First-principles data

formula & space group & system & theory & remark & result \\
\hline
one Cs atom on free-standing monolayer h-BN with a single B vacancy whose 3 rim atoms are replaced by O & - & - & rev-vdW-DF2 on r2SCAN+rVV10 geometries & not checked against measurements & through-plane migration barrier across the sheet from the landing site 7.13 eV \\
rhombohedral Sb2Te3 & - & hydrogen at an interstitial site & r2SCAN+rVV10 with HSE06 band edges & an unsure finite-size correction; a lower state may be missing; spin-orbit coupling matters here, and is left out; this method missed its lab check & (+1/-1) transition level above the valence band 0.14 eV; (+1/-1) transition level below the conduction band 0.30 eV \\
elementary step CH2C(C)C(CH2)CH2* + O* → CH2C(C)C(CH)CH2* + OH* on Ru(10-15) & - & - & rev-vdW-DF2 & - & breaking C-H bond distance at the TS 1.50 Å; d(H–O) at the transition state for the incipient bond 1.26 Å; ν_imag of the transition state (magnitude, slab frozen) 1596 cm⁻¹; net adsorbate charge at the transition state from Bader analysis -1.72 e; zero-point vibrational energy correction to the forward reaction barrier -0.17 eV \\
a-Si:H with 10 at.% H (H12Si108 model) & - & one Ar atom & PBE0-D3(BJ) on r2SCAN+rVV10 geometries & not checked against measurements; a learned potential made the glass & solution energy E_sol at the lowest-energy site (gas-phase reference, negative = bound, median over 5 simulation cells) 0.05 eV \\
a-InGaO (In:Ga = 1:2) & - & Ga atom (bonded to 5 O; 2.84 Å from the defect) at interstitial H (charge -1; as H on metal; nearest metals In at 1.8 Å, In at 2.0 Å, Ga at 2.8 Å, In at 3.0 Å and In at 3.6 Å) & DFT-r2SCAN & not checked against measurements; a learned potential made the glass; usually not the lowest form at this charge; includes a lasting rearrangement of the glass; without the cell's charged background, about 0.2 eV higher per unit of positive charge; with the core hole its sign may differ & initial-state ΔBE(Ga 1s) vs. the Ga mean in the defect-free film -0.54 eV; initial-state Ga 1s core-level binding energy shift relative to the same atom in the defect-free structure -0.14 eV \\
vitreous SiO2 & - & one H2 molecule, single-cell bottleneck in a ring containing 7 silicon and 7 oxygen atoms, center-to-nearest-atom distance 2.05 Å in the pristine glass, closest approach 2.40 Å between H and O & rev-vdW-DF2 on r2SCAN+rVV10 geometries & not checked against measurements; a learned potential made the glass & activation energy for permeation, from the gas phase to the top of the easiest path through the glass 0.32 eV; diffusion barrier (highest point on the lowest-barrier path through the glass, relative to the lowest-energy site) 0.45 eV \\
rs-Al0.75Sc0.25N doped with 4.17 cation% Zn and 4.17 anion% O & - & cell and ions relaxed to zero stress, single Al34Sc12Zn2N46O2 SQS cell & HSE06 on r2SCAN+rVV10 geometries & this method missed its lab check & calculated band gap E_g (counting any defect levels) 3.08 eV \\
cyclo[CH(O)CH2CH2CHCHCH2CH2CH]_ad + O_ad → cyclo[CCH2CH2CHCH(O)CH2CH2CH]_ad + OH_ad on the (211) surface of Ir & - & - & RPBE//rev-vdW-DF2 & not checked against measurements & reaction energy with each species adsorbed separately -0.36 eV \\
Hf3Cu4Si2 & P-62m & r2SCAN structure & r2SCAN + Boltzmann transport with a constant mean free path & this method missed its lab check; the mean Hall coefficient's sign depends on the scattering that is assumed; the bands' parts of the mean Hall coefficient nearly cancel, so unequal scattering could change even its sign & ordinary R_H at 295 K (H ∥ a, low-field limit, negative if electron-like) -5.77 ×10⁻¹⁰ m³/C; initial slope dρ_H/dB of the ordinary Hall resistivity at 295 K for B ∥ c (negative if electron-like) 6.36 ×10⁻¹⁰ m³/C; low-field ordinary Hall constant at 295 K, averaged over field directions (positive if hole-like) -1.73 ×10⁻¹⁰ m³/C \\
amorphous HfO2 with 6.7 OH per nm² & - & reacted Si(nPr)Cl3 (split into C3H7Cl2Si (on O) and Cl (on Hf)), coverage 0.84 per nm² & r2SCAN on r2SCAN+rVV10 geometries & one small patch, and a learned potential made the glass; other products may be lower & adsorbate-induced VL shift vs. the surface before adsorption 0.45 eV \\
gas-phase reaction vtms → Si(CH3)2(CHCH2) + CH3 & - & vtms: vinyltrimethylsilane, SiC5H12 & PBE0-D3(BJ) & - & molar reaction enthalpy at 298 K 362.9 kJ/mol; entropy of reaction at 298 K and 1 bar 171 J/(mol K) \\
Si(111) surface with each outermost Si atom capped by one H atom & - & F atom (in C5H3F6O2; bonded to C; one of 6 alike) of reacted hexafluoroacetylacetone (enol) (turned into C5H3F6O2 (with H from the slab, on Si)), surface coverage 0.87 nm⁻² & r2SCAN ΔSCF on r2SCAN+rVV10 geometries & its lab check passed, but had no case like this; other products may be lower & F 1s XPS peak position on a binding-energy scale zeroed at the adsorbate-free surface's vacuum level and calibrated with one measured line 692.78 eV \\